DFT results

CdCo3O4 in R3m; PBEsol+U (remark: not the ground state); DOS near E_F (about ±0.2 eV) 0.042 states/eV per atom; spin polarization around the Fermi energy 83.69 %; largest atomic spin magnetic moment 2.685 μ_B